Computed values

## Co3CrO8H4 [R3]
r2SCAN+rVV10 results
volume: 6.7 Å³/atom

## Li$_3$SbSI$_4$ [P2$_1$, monoclinic]
r2SCAN+D4 results
volume: 34.7 Å³/atom

## NiCuBa$_3$O$_5$ [Pmmn, orthorhombic]
r2SCAN+U results
volume: 16.2 Å³/atom

## PtCs$_2$ [P6$_3$/mmc, hexagonal]
DFT-HSE06 results
volume: 39.7 Å³/atom

## NaBiNi2O6 [P312]
r2SCAN+U results
volume: 13.6 Å³/atom

## VTlF$_4$ [P2$_1$/m, monoclinic]
r2SCAN+U results
volume: 16.0 Å³/atom

## MoTa$_3$CN$_3$ [Imm2, orthorhombic]
r2SCAN+rVV10 results
volume: 10.6 Å³/atom

## CrK$_2$O$_3$ [Cmc2$_1$, orthorhombic]
DFT-r2SCAN results
volume: 18.1 Å³/atom

## OsW$_2$ [I4/mcm, tetragonal]
DFT-PBE results
volume: 16.4 Å³/atom

## ThMn$_7$O$_{12}$ [P1, triclinic]
DFT-r2SCAN results
volume: 10.8 Å³/atom

## Ce2MoTcSi2 [P-4m2]
DFT-PBE results
volume: 20.8 Å³/atom

## WCrMnO$_6$ [P4$_2$nm, tetragonal]
r2SCAN+U results
volume: 10.6 Å³/atom

## Ga$_3$Ir$_2$La [P6/mmm, hexagonal]
DFT-r2SCAN results
volume: 18.1 Å³/atom

## WPb$_2$CaO$_6$ [Pc, monoclinic]
DFT-r2SCAN results
volume: 14.8 Å³/atom

## CaGeF$_6$ [R-3, rhombohedral]
DFT-r2SCAN results
volume: 14.4 Å³/atom

## CoNiO$_4$ [P2/m, monoclinic]
DFT-r2SCAN results
volume: 10.2 Å³/atom

## FeBa$_2$O$_3$Br [P4/nmm, tetragonal]
r2SCAN+U results
volume: 19.1 Å³/atom

## ZrCuB [Pmmm]
DFT-r2SCAN results
volume: 13.0 Å³/atom

## Fe$_2$Sr$_7$O$_{10}$ [R-3m, rhombohedral]
r2SCAN+U results
volume: 15.8 Å³/atom

## La2CuPtO6 [P21/m]
DFT-r2SCAN results
volume: 12.6 Å³/atom

## CsAuF3 [I4/mmm]
DFT-r2SCAN results
volume: 20.6 Å³/atom

## Bi$_2$CdK [I4/mmm, tetragonal]
DFT-r2SCAN results
volume: 35.6 Å³/atom

## Ta2MnFe [P4/mmm]
DFT-r2SCAN results
volume: 14.2 Å³/atom

## double perovskite ScCa$_2$SbO$_6$
DFT-r2SCAN results
volume: 12.2 Å³/atom